DFT results

pseudomorphic Co on Ag(110) was studied in RPBE (remark: the same calculation in r2SCAN+rVV10 missed its lab check on wetting), where its film growth energy per atom for ML 1 with unstrained bulk metal as the reference (negative sign = wetting) equals 1.62 eV, its difference in surface energy between the 1 ML-covered and clean substrate, film atoms referenced to the bulk metal equals 2.07 J m-2, its adsorption energy per atom of the first monolayer, free-atom reference (positive = exothermic) equals 2.73 eV and its burial energy per atom of the first monolayer, below the substrate's top layer equals -0.21 eV.
Within rev-vdW-DF2, Pt(CH₂CHCH₂) on Pt(111) is found to have a shortest bond from adsorbate Pt to surface Pt of 2.58 Å, a minimum adsorbate–surface C–Pt distance of 2.10 Å, a longest C-H bond length in the adsorbate of 1.10 Å, a longest Pt-C bond length in the adsorbate of 2.18 Å and a d_max(C-C) within the adsorbate of 1.48 Å.
an adlayer of CN on Ru(10-15) (1.35 nm² cell) was studied in optB88-vdW//rev-vdW-DF2 (remark: the surface itself rearranges; a forced packing, past saturation), where its adlayer formation energy per adsorbate at 17.7 nm⁻², from CH₄(g), NH₃(g) and H₂(g) equals 2.91 eV.
The S–vacancy pair in Si-I (charge -1, spin 1/2, about Cs symmetry, nucleus: Si with 4 Si at 2.36 Å, 4.09 Å from the atom with the most spin, mean of 2 alike) was studied in HSE06 (remark: sensitive to the k-mesh; the isotropic part lacks core polarization), where its ²⁹Si a_iso equals -16.4 MHz and its ²⁹Si anisotropic hyperfine parameter b (with A∥ = a + 2b) equals -1.94 MHz.
a single gas-phase pair of neutral Kr and Zr atoms (lowest-energy electronic state found) was studied in scalar-relativistic r²SCAN, where its ε_HOMO(R = 2.2 Å) equals -2.69 eV, its ε_HOMO(R = 2.4 Å) equals -2.78 eV, its ε_HOMO(R = 2.6 Å) equals -2.88 eV, its ε_HOMO(R = 2.8 Å) equals -2.97 eV and its ε_HOMO(R = 3 Å) equals -3.04 eV.
F on O's site next to interstitial H in HfZrO4 (Pc) (polar orthorhombic phase, Hf and Zr in alternate (001) planes, charge +1, spin 1/2, on the O site with 1 Hf and 2 Zr at a mean 2.11 Å, about C1 symmetry, nucleus: Zr with 7 O at 2.07 to 2.21 Å, 3.34 Å from the atom with the most spin) was studied in PBEsol on HSE06 geometries (remark: this charge is never the stable one), where its spin density integrated over the atom's Voronoi cell equals 0.108 electrons.
Within r2SCAN, N at the Σ13 (320) symmetric tilt grain boundary about [001] in fcc Cu (solute in its most stable interstitial site, area per solute 0.69 nm²) (remark: this method missed its lab check) is found to have a solute trapping energy relative to an interstitial site in bulk Cu, negative if trapped of -0.78 eV.
Within r2SCAN, a Ga atom (with a share of the trapped electrons; neighbours O at 1.86, 1.93 and 1.97 Å; nearest metal In at 2.60 Å; 2.41 Å from the defect) at an O vacancy holding one H (charge -1; as H on metal; the missing O was bonded to 1 In, 1 Ga and 2 Zn; nearest metals Ga at 1.9 Å, Zn at 2.1 Å, In at 2.3 Å, Ga at 2.4 Å and Zn at 2.5 Å) in amorphous InGaZnO4 (cooled at 270 K/ps) (remark: a learned potential made the glass; metals trap two of the electrons, and in HSE06 such forms are almost never as stable as charge +1) is found to have a s-electron gain inside the atomic sphere vs. the same atom with no defect of 0.11.